* Ti₂NbHf₂C₅ (R-3m), neutral Ti_{Nb}, 40-atom cell: HSE06 D(E) averaged from about 0.4 eV below to about 0.4 eV above EF 0.148 states/eV per atom
* YScAlInN4 (P2/m), neutral Sc-on-Al antisite, 32-atom cell, from the pure elements: r2SCAN energy of formation -1.83 eV
* Ta₃HfC₃ (R3m), W_{Ta} (site 3 of 3), 1 in 12: HSE06 ΔE_sub 0.71 eV
* SnRh₄Mg₂Ge (P4/mmm), neutral Ge_{Mg} (14-fold site), 32-atom cell: AM05 D(E) averaged from about 0.4 eV below to about 0.4 eV above EF 0.506 states/eV per atom
* NiBa₂SbO₆ (Fm-3m), Sn_{Sb}, 1 in 4: PBEsol+DMFT max. long-lived d moment (PM state) 0.953 Bohr magnetons, largest unscreened (instantaneous) d-shell local moment 1.481 Bohr magnetons
* Li₃PSe₄ (Pmn2₁): PBEsol ΔEf -0.75 eV per atom
* Ta₂Sr₂O₇ (C2/m): PBEsol ΔEf -3.03 eV per atom
* NbTaLi₂O₆ (Pmm2), neutral V_{O} (next to 2 Li and 2 Nb), 40-atom cell, from the pure elements: r2SCAN energy of formation 5.99 eV
* Y₅Ge₃ (Fmmm), neutral Cᵢ, 32-atom cell: r2SCAN D(E) averaged from about 0.4 eV below to about 0.4 eV above EF 0.680 states/eV per atom
* In₄Rh₂Ir (R-3m): SCAN+rVV10 D(E) averaged from about 0.2 eV below to about 0.2 eV above EF 0.488 states/eV per atom
* Tl4InI5, (010) film, about 10 Å thick: LDA electron affinity (EA) 3.26 eV
* Nb₃Te₄ (P6₃/m), Mn_{Nb}, 1 in 18: HSE06 D(E) averaged from about 0.4 eV below to about 0.4 eV above EF 0.255 states/eV per atom, spin polarization near EF -15.78 %, total spin moment per cell 3.989 Bohr magnetons, maximum local spin moment 4.368 Bohr magnetons